amorphous SiO2 with 2.1 OSiMe3/nm² and 2.1 OH/nm², one impact of a neutral 25 eV Ar atom, incident along the normal, on a line that passes 1.65 Å from H 1.5 Å above the top and 0.92 Å from O 1.2 Å below the top, slab at 0 K by r2SCAN+rVV10 on r2SCAN geometries (remark: not checked against measurements; one trajectory, not a mean; a learned potential made the glass) => residual energy change of the relaxed slab with the Ar and everything it emitted, at rest, versus the pristine slab and the isolated projectile 3.04 eV
Br/Si(100)-(2×1) (two Br per dimer, one on each atom), one impact of a neutral 25 eV Ar atom, incident along the normal, aimed at a point 0.1 Å from the middle of the widest gap between the top atoms, on a line that passes 1.90 Å from Si 1.2 Å below the top and 0.15 Å from Si 2.5 Å below the top, slab at 0 K by PBEsol on r2SCAN geometries (remark: not checked against measurements; the slab is thin for this impact; not converged with the k-mesh; one trajectory, not a mean) => residual energy change of the relaxed slab with the Ar and everything it emitted, at rest, versus the pristine slab and the isolated projectile 9.89 eV
chlorine-terminated Si0.5Ge0.5 (100) in the 2×1 reconstruction with singly capped dimer atoms, one impact of a neutral 25 eV Kr atom, incident along the normal, aimed at a point 0.1 Å from the highest Si atom, on a line that passes 0.64 Å from Cl 1.9 Å above the top and 0.10 Å from Si at the top, slab at 0 K by RPBE on r2SCAN geometries (remark: not checked against measurements; one trajectory, not a mean) => energy of the relaxed post-impact slab and all outgoing species at rest, relative to the initial slab plus the isolated projectile 5.01 eV